Simulation summary

| Formula | Symmetry | System | Theory | Surface formation energy [J/m^2] |
|---|---|---|---|---|
| ScCuSb | P3m1 | (01-12) surface | r²SCAN | 1.01 |